Calculated properties

Calculations on S substituting for Si at the (011) twin boundary in C54 TiSi2 (0.88 solute atoms per nm², with a the shortest axis and c the longest) with r²SCAN (remark: the solute's site lies off the boundary plane) yield a closest S-Ti approach of 2.46 Å, a closest S-Si approach of 2.60 Å, a Bader-analysis charge state of the sulfur solute (negative = electrons gained) of -1.16 e and an expansion normal to the boundary relative to the clean boundary of 0.00 Å.